DFT results

Q: What does DFT-HSE06 give for carbon substituting for oxygen complexed with nitrogen substituting for oxygen (C_O–N_O) in alpha-aluminium oxide (space group R-3c, rhombohedral) (charge 0, spin 1/2, about C1 symmetry, nucleus: Al with 5 O at 1.85 to 2.06 Å, 2.38 Å from the atom with the most spin)?
A: The ²⁷Al quadrupolar coupling constant is -6.22 MHz, the EFG asymmetry (Vxx − Vyy)/Vzz is 0.74, the Voronoi spin population of the atom is 0.056 electrons, the l = 0 projected spin population in the atom's PAW sphere is 0.004 electrons, the PAW-sphere p spin population of the atom is 0.014 electrons and the d-orbital spin population in the atom's PAW sphere is 0.009 electrons.

Task: estimate the DD-PBE0 on HSE06 geometries result for a nitrogen antisite on the aluminum site (N_Al) in wurtzite aluminium nitride (space group P63mc, hexagonal) (charge -1, spin 1/2, about Cs symmetry, nucleus: Al with 4 N at 1.85 to 1.92 Å, 2.98 Å from the atom with the most spin, mean of 2 alike).
Answer: ²⁷Al quadrupolar coupling constant 5.91 MHz and Voronoi spin population of the atom 0.005 electrons